compound; symmetry; case; method; remark; result
Li3TaTe4; P-43m; start: r²SCAN; G₀W₀@r2SCAN; -; "min. Eg^dir (G0W0, r2SCAN start) 3.53 eV; ΔEg (direct minus fundamental, G0W0 from r²SCAN) 0.30 eV"
solute Pb in host Cu (T = 300 °C, −0.5 GPa applied); -; -; PBEsol; positive pressure is hydrostatic tension; "lattice relaxation volume of the solute 13.5 Å3; frequency prefactor 2.24 THz"
ScTcSi; Pnma; (101) surface; PET-MAD, on structures that it relaxed and DFT didn't; on (101), with the saddle 0.96 eV below the gas; activation energy for dissociative chemisorption of N2(g) (ML potential energies and geometries) 0.00 eV
As1 Be4 Ga1 Te4; Pmn2_1; -; r2SCAN+rVV10; -; magnetization M 0.00 μB/atom
Si: silicon with 2 Pd and 1 H added, in charge state +1, structure 5863b5; -; -; our DFT code (PBEsol); -; E − E_start -0.19 eV
arsenic-doped ZnTe with a dopant concentration of 10^19.25 cm⁻³, grown at 1000 °C and anion share 0.35; -; -; VASP (PBEsol with hybrid band edges); -; "decimal logarithm of the hole number density per cubic centimetre 19.24; log10 of the compensating charge density in e/cm³ 17.56; supersaturation Δμ -0.104 eV"
Ca1 Ge2 Ni4; P4_2/mnm; -; r²SCAN; -; atomic volume 13.9 A^3/atom
O3 Sc1 Y1; Pnma; -; r²SCAN; -; magnetization M 0.00 μB/atom
B19 AuCd; Pmma; -; PBE; -; calculated E_gap 0.00 eV
Be1 Lu2 O4; Pnma; -; r²SCAN; -; "density ρ 8.14 g/cm^3; energy above the convex hull of competing phases 42 meV/atom; cohesion energy 6.97 eV per atom"
(001)-oriented Co2 Si2 Tb1 surface; I4/mmm; -; RPBE; -; "DFT-RPBE CH3 adsorption energy 0.19 eV; C adsorption energy (RPBE) 2.34 eV; RPBE adsorption energy difference ΔE_C − ΔE_CH3 2.15 eV"
N4 Rb1 Zr3; P6_3mc; -; the learned potential PET-MAD, at its own relaxed structure and not DFT's; -; "mean atomic volume of the MLFF-optimized structure 14.26 A^3/atom; MLIP formation energy (MLIP-relaxed structures) -1.577 eV per atom; ML-potential decomposition energy (negative if stable, all structures relaxed with the same potential) 33 meV/atom"